Computed values

When Ge on N's site in β-Si3N4 (P63/m) (in its lowest form at each charge) is calculated with DFT (r2SCAN) (remark: its two charges lie on unlike sites or axes; one charge would lose its carrier to a band; not checked against measurements), the (+/3+) thermodynamic transition level above the valence band edge is -0.05 eV, the rate of change with pressure of ET − EV for the (+3/+1) level is 39 meV/GPa and the d[EC − ε(+3/+1)]/dP is -24 meV/GPa. We ran r²SCAN with HSE06 band edges on tungsten substituting for germanium (WGe) in α-quartz GeO2 (P3121) (remark: spin-orbit coupling matters here, and is left out; less sure for a partly filled d or f shell; the host's gap may be too narrow) and found that its (+/2+) thermodynamic transition level above the valence band edge is 3.33 eV, its (+/2+) thermodynamic transition level below the conduction band edge is 2.15 eV, its (0/+) thermodynamic transition level above the valence band edge is 4.83 eV and its (0/+) thermodynamic transition level below the conduction band edge is 0.66 eV. When yttrium substituting for silicon (YSi) in zinc blende GeSi (an ordered alloy, in its lowest form at each charge) is calculated with DD-r²SCAN (remark: not checked against measurements), the (0/+) thermodynamic transition level above the valence band edge is 0.13 eV, the rate of change with pressure of ET − EV for the (+1/0) level is 23 meV/GPa and the d[EC − ε(+1/0)]/dP is -40 meV/GPa. We ran r²SCAN+rVV10 + SOC on CH3-for-N substitution in a suspended h-BN monolayer (remark: the same atoms are lower as another defect; one charge is never the lowest in HSE06 (negative U); such values missed their lab check) and found that its (0/+) thermodynamic transition level above the valence band edge is -1.10 eV, its absolute (+1/0) transition level (vacuum level = 0) is -7.15 eV, its (-/0) thermodynamic transition level above the valence band edge is 5.86 eV and its absolute (0/-1) transition level (vacuum level = 0) is -0.18 eV. As measured, CSi (4H, P63mc) has a defect level below the conduction band of 1.45 eV (for W, deep donor (+/0), approximate optical photoionization threshold, photo-induced absorption threshold). When tungsten substituting for silicon (WSi) in 4H-CSi (P63mc) (on the quasi-cubic site of Si, net spin 1 μB at charge +1 and 2 μB at charge 0) is calculated with hybrid DFT (HSE06), the (0/+) thermodynamic transition level above the valence band edge is 1.69 eV and the (0/+) thermodynamic transition level below the conduction band edge is 1.45 eV. We ran rev-vdW-DF2 on a lone Bi adatom on free-standing Cairo-pentagonal monolayer PdSe2 (remark: such values missed their lab check) and found that its (0/+) thermodynamic transition level above the valence band edge is 0.18 eV, its (0/+) thermodynamic transition level below the conduction band edge is 1.21 eV, its absolute (+1/0) transition level (vacuum level = 0) is -5.41 eV, its (-/0) thermodynamic transition level above the valence band edge is 1.19 eV, its (-/0) thermodynamic transition level below the conduction band edge is 0.20 eV and its absolute (0/-1) transition level (vacuum level = 0) is -4.41 eV. When a defect pair of an indium-site vacancy and an oxygen-site vacancy (VIn–VO) in GaInO4Zn (P2/m) (with its cations ordered, on the In site with 6 O neighbours at a mean 2.19 Å and the O site with 3 In + 1 Zn neighbours at a mean 2.12 Å, net spin 1 μB at charge 0 and 0 μB at charge -1) is calculated with DD-r²SCAN, the (-/0) thermodynamic transition level above the valence band edge is 1.79 eV and the (-/0) thermodynamic transition level below the conduction band edge is 2.29 eV. When chlorine substituting for sulfur (ClS) in 3R-MoS2 (on the 3a site with 3 Mo neighbours at a mean 2.40 Å) is calculated with r²SCAN+rVV10 with HSE06 band edges (remark: this method missed its lab check), the (0/+) thermodynamic transition level above the valence band edge is 0.96 eV and the (0/+) thermodynamic transition level below the conduction band edge is 0.47 eV. When cobalt substituting for gallium (CoGa) in alpha-GaN is calculated with DD-RSH-CAM (remark: less sure for a partly filled d or f shell; this method missed its lab check), the (-/0) thermodynamic transition level above the valence band edge is 1.74 eV and the (-/0) thermodynamic transition level below the conduction band edge is 1.89 eV. In experiments on Ge (Fd-3m), the defect level above the valence band is 0.035 eV (for Ag, donor, +/0, DLTS). When a substitutional silver atom (AgGe) in diamond-cubic Ge (net spin 0 μB at charge +1 and 1 μB at charge 0) is calculated with HISS (remark: the spin is unsure; this method missed its lab check), the (0/+) thermodynamic transition level above the valence band edge is 0.07 eV and the (0/+) thermodynamic transition level below the conduction band edge is 0.99 eV. We ran DFT (r2SCAN) on Cr on Mg's site in MgO (Fm-3m) (in its lowest form at each charge) (remark: not checked against measurements) and found that its (0/+) thermodynamic transition level above the valence band edge is 4.05 eV, its rate of change with pressure of ET − EV for the (+1/0) level is 23 meV/GPa and its d[EC − ε(+1/0)]/dP is 38 meV/GPa. When a silicon-site vacancy (VSi) in zircon-type HfO4Si (net spin 1 μB at charge -1 and 2 μB at charge -2, in a metastable form at charge -1) is calculated with HISS (remark: may be a broken-symmetry spin state; one charge is never the lowest (negative U); the spin is unsure; this method missed its lab check), the (2-/-) thermodynamic transition level above the valence band edge is 3.01 eV and the (2-/-) thermodynamic transition level below the conduction band edge is 5.20 eV. When a defect pair of a substitutional indium atom and a silicon interstitial (In_Si–Si_i) in diamond cubic Si (Fd-3m) (in its lowest form at each charge) is calculated with hybrid DFT (HSE06), the (0/+) thermodynamic transition level above the valence band edge is 1.10 eV, the rate of change with pressure of ET − EV for the (+1/0) level is -6 meV/GPa and the d[EC − ε(+1/0)]/dP is -12 meV/GPa. We ran hybrid DFT (HSE06) on a molybdenum interstitial defect (Mo_i) in m-HfO2 (net spin 1 μB at charge +1 and 0 μB at charge 0) (remark: the spin is unsure) and found that its (0/+) thermodynamic transition level above the valence band edge is 4.41 eV and its (0/+) thermodynamic transition level below the conduction band edge is 1.31 eV. When a gold interstitial defect (Au_i) in monoclinic O2Zr (P21/c) is calculated with hybrid DFT (HSE06) (remark: a lower state may be missing; spin-orbit coupling matters here, and is left out; the carriers may be the host's own; less sure for a partly filled d or f shell; the host's gap may be too narrow; this method missed its lab check), the (+/3+) thermodynamic transition level above the valence band edge is 2.26 eV, the (+/3+) thermodynamic transition level below the conduction band edge is 3.01 eV, the (-/+) thermodynamic transition level above the valence band edge is 3.79 eV and the (-/+) thermodynamic transition level below the conduction band edge is 1.48 eV. When molybdenum substituting for silicon (MoSi) in sinoite (N2OSi2) is calculated with hybrid DFT (HSE06) (remark: less sure for a partly filled d or f shell; the host's gap may be too narrow), the (+/2+) thermodynamic transition level above the valence band edge is 0.90 eV, the (+/2+) thermodynamic transition level below the conduction band edge is 5.69 eV, the (0/+) thermodynamic transition level above the valence band edge is 2.32 eV, the (0/+) thermodynamic transition level below the conduction band edge is 4.27 eV, the (-/0) thermodynamic transition level above the valence band edge is 4.82 eV and the (-/0) thermodynamic transition level below the conduction band edge is 1.77 eV. We ran r²SCAN+rVV10 on an adatom of W on free-standing monolayer 2H-MoSe2 (remark: the same atoms are lower as another defect; such values missed their lab check) and found that its (-/0) thermodynamic transition level above the valence band edge is 1.33 eV, its (-/0) thermodynamic transition level below the conduction band edge is 0.24 eV and its absolute (0/-1) transition level (vacuum level = 0) is -4.25 eV. We ran DFT (r2SCAN) on N on O's site in amorphous In-Ga oxide (In:Ga = 2:1) (at an O site originally bonded to Ga at 1.85 Å, In at 2.07 Å, In at 2.11 Å) (remark: a learned potential made the glass; not checked against measurements, and a related check on crystals missed; one site in one model; may include the glass's own relaxation) and found that its (-/+) thermodynamic transition level above the valence band edge is 0.84 eV. When S-site Pb in free-standing 2H-WS2 single layer is calculated with r²SCAN+rVV10 (remark: such values missed their lab check), the (+/2+) thermodynamic transition level above the valence band edge is -0.68 eV, the (+/2+) thermodynamic transition level below the conduction band edge is 2.65 eV, the absolute (+2/+1) transition level (vacuum level = 0) is -6.63 eV, the (0/+) thermodynamic transition level above the valence band edge is 0.31 eV, the (0/+) thermodynamic transition level below the conduction band edge is 1.67 eV and the absolute (+1/0) transition level (vacuum level = 0) is -5.65 eV. We ran r²SCAN+rVV10 on W adsorbed on free-standing single-layer 2H-MoTe2 (remark: the same atoms are lower as another defect; such values missed their lab check) and found that its (0/+) thermodynamic transition level above the valence band edge is 0.28 eV, its (0/+) thermodynamic transition level below the conduction band edge is 0.89 eV, its absolute (+1/0) transition level (vacuum level = 0) is -4.79 eV, its (-/0) thermodynamic transition level above the valence band edge is 1.40 eV, its (-/0) thermodynamic transition level below the conduction band edge is -0.23 eV and its absolute (0/-1) transition level (vacuum level = 0) is -3.68 eV. In experiments on Ga2O3 (β, C2/m), the defect level below the conduction band is 30 meV (for Si, shallow donor, temperature-dependent Hall effect) and the defect level below the conduction band is 28.5 meV, or 0.0285 eV (single crystal, for Si, donor, Si concentration 1.43e17 cm-3, temperature-dependent Hall effect). When silicon substituting for gallium (SiGa) in corundum-type Ga2O3 is calculated with HSE06 + a hydrogenic model with r²SCAN's band mass (remark: the host's gap may be too narrow; this method missed its lab check), the (0/+) thermodynamic transition level above the valence band edge is 4.62 eV and the (0/+) thermodynamic transition level below the conduction band edge is 0.02 eV. We ran DD-RSH-CAM on a chlorine interstitial defect (Cl_i) in c-BP (remark: a lower state may be missing; this method missed its lab check) and found that its (0/+) thermodynamic transition level above the valence band edge is 1.38 eV and its (0/+) thermodynamic transition level below the conduction band edge is 0.57 eV. We ran DFT (r2SCAN) on platinum substituting for silicon (PtSi) in alpha-quartz O2Si (net spin 2 μB at charge 0 and 1 μB at charge -1) (remark: this method missed its lab check) and found that its (-/0) thermodynamic transition level above the valence band edge is 2.75 eV and its (-/0) thermodynamic transition level below the conduction band edge is 3.86 eV. We ran r²SCAN+rVV10 on r²SCAN geometries on an excess Sn atom in non-crystalline AlN (mean over cells' lowest sites) (remark: not checked against measurements; a learned potential made the glass) and found that its (+/2+) thermodynamic transition level above the valence band edge is 1.03 eV and its (0/+) thermodynamic transition level above the valence band edge is 1.41 eV.